- amorphous indium zinc oxide with an atomic In:Zn ratio of 1:5, O atom (bonded to 2 In and 2 Zn; 3.26 Å from the defect) at interstitial H (charge -1; as a hydroxyl; nearest metals Zn at 2.4 Å, Zn at 2.6 Å, Zn at 2.7 Å, Zn at 2.9 Å and Zn at 3.0 Å): HSE06 on r2SCAN geometries (remark: such values missed their lab check; a learned potential made the glass; it may ionize in a larger cell; metals trap two of the electrons, and in HSE06 such forms are almost never as stable as charge +1) ¹⁷O QCC (C_Q) 2.57 MHz
- amorphous Ga2O3 (a-Ga2O3), Ga atom (neighbours O at 1.84, 1.87, 1.95 and 2.31 Å; H at 1.67 Å; nearest metal Ga at 3.15 Å; 1.67 Å from the defect) at an O vacancy holding one H (charge +1; as H on metal; the missing O was bonded to 3 Ga; nearest metals Ga at 1.7 Å, Ga at 2.1 Å, Ga at 2.3 Å, Ga at 3.3 Å and Ga at 3.3 Å): HSE06 ΔSCF on r2SCAN geometries (remark: not checked against measurements; a learned potential made the glass; without the cell's charged background, about 0.2 eV higher per unit of positive charge) core-electron binding energy shift ΔCEBE of Ga 2p from the Ga mean in the defect-free film 0.21 eV
- polar orthorhombic (Pca21) ZrO2 with Ce on 12.5% of the cation sites, (111) film at 0% biaxial strain, one quasi-random Zr28Ce4O64 cell, uniform polarization reversal with oxygen crossing the cation planes, through Pbcm: r2SCAN+rVV10 (remark: not checked against measurements) switching barrier Eb 132.9 meV per formula unit, reaction energy of polarization switching, E_final − E_initial, without dopant rearrangement -0.2 meV per formula unit, ½ΔP on switching, c-axis component 70.8 μC/cm², spontaneous polarization Ps perpendicular to the film plane 41.2 μC/cm²
- SiO2 (amorphous, surface OH: 4.1 nm⁻²), band of the O-H stretch of weakly hydrogen-bonded OH bonded to Si (one mode per cell) at the reacting site before the step O-H* + (O)2MoCl3* → (O)3MoCl2* + HCl (earlier: MoCl5 binds at O-H and loses Cl as HCl, then the grafted group loses Cl as HCl to another O-H), 1.5 nm² cell: PBEsol (remark: not checked against measurements; one small patch, and a learned potential made the glass) IR intensity per cell from the dynamic dipole normal to the surface 63 km/mol
- Si(100)-(2×1) fully covered by NH2–Si–Si–H dimers, all oriented the same way within the row, etch step (*Si)2(*SiH)Si(NH2) + HCl(g) → (*Si)2(*SiH)SiCl + NH3(g) (HCl replacing NH2), 1.18 nm² cell: RPBE//r2SCAN+rVV10 (remark: not checked against measurements; a proton is already shared or passed in the adsorbed state) E_ads = E(surface + reactant) − E(surface) − E(reactant) -0.34 eV
- N2* → 2 N* on NH-precovered Mo(321) (12.6 NH/nm²), 1.11 nm² cell: harmonic transition-state theory on RPBE//rev-vdW-DF2 (remark: the barrier may be too high, as the path starts above the reactants' lowest state; the layer rearranges into a higher form than its reference, and a lower one may exist) log10(k1/s⁻¹), forward step, T = 200 °C 1.7, log10(k1/s⁻¹), forward step, T = 300 °C 3.4, log10(k1/s⁻¹), forward step, T = 400 °C 4.7, lg(k_rev/s⁻¹) at 300 °C, site-normalised, unit coverages -10.2
- ordered Hf0.5Zr0.5O2 (space group Pc, #7), H interstitial defect neighboring a C-on-O substitution, on the O site with 2 Hf + 1 Zr neighbours at a mean 2.11 Å, net spin 1 μB at charge +2 and 0 μB at charge +1, in a metastable form at charge +1: HSE06 + one-dimensional multiphonon theory (remark: it has rearranged away from the named sites; one charge is never the lowest (negative U); other routes probably dominate; such values missed their lab check badly, and real capture can be far faster) direct nonradiative multiphonon electron capture cross section at T = 300 K, initial charge state +2 6.4e-24 cm², direct nonradiative multiphonon electron capture cross section at T = 450 K, initial charge state +2 9e-23 cm², direct multiphonon rate coefficient for electron capture at T = 300 K into the defect with initial charge q = +2 5.6e-17 cm³/s, activation energy of the electron capture cross-section near 300 K, charge state +2 0.14 eV
- Rh(hfac)(CO)2* → Rh(hfac)(CO)* + CO* step on a rhodium(211) surface precovered with 5.6 aluminum atoms per nm², 1.78 nm² cell, hfac: hexafluoroacetylacetonate: RPBE//rev-vdW-DF2 (remark: it binds differently on the clean surface) transition-state destabilisation relative to the clean surface, both energies referenced to the gas (positive = less stable) -1.61 eV
- reaction CH3* → CH2* + H* on Si-terminated NbSi2(10-12) precovered with 7.8 CH3 per nm², 1.53 nm² cell: rev-vdW-DF2 (remark: the surface itself rearranges; the layer rearranges into a higher form than its reference, and a lower one may exist; may include a further rebuilding of the surface) transition-state C–H bond length for the bond being broken 1.63 angstrom, imaginary frequency of the transition state (magnitude, rigid slab) 1008 cm^-1, Bader charge on the adsorbate in the transition state (net) -1.11 e, ZPE correction to Ea,fwd -0.14 eV
- wurtzite beryllium monoxide, B-on-Be substitution, net spin 1 μB at charge 0 and 0 μB at charge -1: HSE06 (remark: one charge is never the lowest (negative U)) (1−/0) CTL above the VBM 6.71 eV, (1−/0) CTL below the CBM 2.85 eV
- amorphous gallium zinc oxide with an atomic Ga:Zn ratio of 2:1, Ga atom (bonded to 4 O; 2.67 Å from the defect) at interstitial H (charge +1; as a hydroxyl; nearest metals Zn at 2.4 Å, Ga at 2.4 Å, Ga at 2.5 Å, Zn at 2.6 Å and Ga at 2.7 Å): LAK on r2SCAN geometries (remark: such values missed their lab check; a learned potential made the glass; the sign means little, as η is near 1) ⁷¹Ga C_Q -10.8 MHz
- intermediate in the aqueous cleavage of the Ga-N bond of GaCl2(H2O)-NHGa(OH)2(H2O) (a cluster model of GaN) by H2O2 (keeping its O-O bond), 3 further explicit waters, etchant at 1 mol/L, a path on which the metal first binds the new group; at this point: with the bond whole and a new group other than water on the metal: B3LYP-D4/C-PCM d(Ga–N) for the bond to the leaving group 1.957 angstrom
- ZrC (space group Fm-3m), in tension along [110], other stresses relaxed: r2SCAN (remark: past the first instability in r2SCAN) lateral strain in the [001] direction at 15% elongation -2.9 %, lateral strain in the [001] direction at 17.5% elongation -3.3 %, lateral strain in the [001] direction at 20% elongation -3.8 %, lateral strain in the [001] direction at 22.5% elongation -4.2 %, lateral strain in the [001] direction at 25% elongation -4.6 %, lateral strain in the [001] direction at 27.5% elongation -4.9 %
- the reaction Ir(C2H4)2(acac)* → Ir(CH3C(O)CC(CH3)O)(C2H4)2* + H* on Ir(111) precovered with 5.0 C2H5 per nm², 1.61 nm² cell, acac: acetylacetonate: RPBE//rev-vdW-DF2 (remark: the barrier may be far too high, as the top wasn't joined to the reactant; any barrier to entering the layer is left out; no saddle, as the path falls straight to the products) highest energy on the proposed pathway, relative to the vapour-phase reactant 6.07 eV
- aqueous-phase Ga–O bond scission by HF + H3O⁺ in the Ga2O3 model cluster Ga(OH)F(H2O)-OGa(OH)2(H2O), 3 further explicit waters, etchant at 1 mol/L, its parts already together, a path on which the metal first binds the new group: LC-ωPBE-D3(BJ)/SMD//B3LYP-D4 (remark: this method missed its lab check; the metal has fewer neighbors than in many solids, so may react far more easily than its film; the metal may hold too few waters; ωB97M-V's barriers on metals are below measured ones; forms with a further bridge, which can be much lower, were left out) largest free energy barrier at 25 °C measured from the reactants or any preceding minimum 32.4 kJ/mol, log10 of the reaction rate per bond in 1/s from the Eyring equation at 25 °C with the preassociated etchant complex at 1 M 7.1
- a-In–Ga–Zn–O with cation ratio In:Ga:Zn = 1:3:6, interstitial H (charge 0; as H on metal; nearest metals Ga at 1.8 Å, Ga at 2.5 Å, Zn at 2.7 Å, Zn at 3.1 Å and Zn at 3.3 Å): HSE06 (remark: not checked against measurements; a learned potential made the glass) energy relative to the average of the two neighboring charge states, positive if this configuration is never stable, with only the hydride counted at -1 2.27 eV
- Al-terminated D023-ZrAl3(110) covered by a CN adlayer, 1.47 nm² cell: optB88-vdW//rev-vdW-DF2 (remark: not checked against measurements; the surface itself rearranges) Ē_f per adsorbate (θ = 4.1 nm⁻², zero of energy: CH4(g), NH3(g), H2(g)) 1.80 eV, Ē_f per adsorbate (θ = 6.8 nm⁻², zero of energy: CH4(g), NH3(g), H2(g)) 1.91 eV, Ē_f per adsorbate (θ = 8.2 nm⁻², zero of energy: CH4(g), NH3(g), H2(g)) 1.97 eV
- wurtzite polymorph of ZnS, stress-free, uniform polarization reversal through the layered hexagonal structure: HSE06 on r2SCAN+rVV10 geometries calculated Eg (at the transition state) 2.54 eV
- a-In–Ga–Zn–O with cation ratio In:Ga:Zn = 1:1:2, Zn atom (with a share of the trapped electrons; neighbours O at 1.97 and 2.09 Å; nearest metal Ga at 2.42 Å; 1.5 Å from the defect) at an O vacancy with one H 3.4 Å away (charge -1; as H on metal; the missing O was bonded to 1 Ga and 3 Zn; the metals nearest to the vacant site are Zn at 1.5 Å, Ga at 1.6 Å, Zn at 2.8 Å, Zn at 3.3 Å and Zn at 3.4 Å): r2SCAN (remark: a learned potential made the glass; metals trap two of the electrons, and in HSE06 such forms are almost never as stable as charge +1) s-electron gain inside the atomic sphere vs. the same atom with no defect 0.13
- polar o-Hf0.5Zr0.5O2 co-doped on the cation sublattice with Zn (6.25%) and W (6.25%), stress-free, one quasi-random Hf14Zr14Zn2W2O64 cell, single domain, axis 1 the long one and 3 along the polarization as counted from fluorite: HSE06 (remark: not checked against measurements) stiffness coefficient C44 84 GPa, stiffness coefficient C55 71 GPa, stiffness coefficient C66 103 GPa
- one HF molecule on a suspended h-BN monolayer with an H-passivated 13-atom hole (three rings sharing one B), one H on each of its 9 rim atoms, at the transition state for passing through: r2SCAN+rVV10 pore widening, taken as the average in-plane shift of the nearest atoms away from the guest 0.00 angstrom, displacement of the most displaced sheet atom 0.35 angstrom, distortion energy of the sheet 0.05 eV, net magnetic moment 0.00 μB
- AlCpI adsorbed on Al/Cu-terminated θ-CuAl2(101): rev-vdW-DF2 (remark: some starts fell apart, so it may be short-lived) net Bader charge of the adsorbate 0.11 e, ΔΦ upon adsorption (1 adsorbate per 1.41 nm²) -0.39 eV, highest harmonic vibrational frequency of the adsorbate 3133 cm^-1
- a-In–Ga–Zn–O with cation ratio In:Ga:Zn = 2:1:2, Zn atom (neighbours O at 1.90, 1.96 and 1.97 Å; H at 1.70 Å; nearest metal Zn at 2.66 Å; 1.7 Å from the defect) at an O vacancy with one H 2.3 Å away (charge -1; as H on metal; the missing O was bonded to 2 In and 1 Zn; the metals nearest to the vacant site are In at 1.6 Å, In at 1.8 Å, Zn at 2.3 Å, Zn at 2.8 Å and Zn at 3.3 Å): HSE06 on r2SCAN geometries (remark: such values missed their lab check; a learned potential made the glass; metals trap two of the electrons, and in HSE06 such forms are almost never as stable as charge +1) zinc-67 quadrupolar coupling C_Q -7.6 MHz, EFG tensor asymmetry 0.87
- ordered GeSe0.25S0.75 (space group P-1, #2), Nb-on-Ge substitution, an ordered alloy, on the 2i site with 3 S neighbours at a mean 2.44 Å: r2SCAN+rVV10 (remark: the spin is unsure) m_loc(Nb), q = +1, PAW-sphere projection 1.36 μB, m_loc(Nb), q = 0, PAW-sphere projection 1.73 μB, m_loc(Nb), q = -1, PAW-sphere projection 1.33 μB, m_loc(Nb), q = -2, PAW-sphere projection 0.74 μB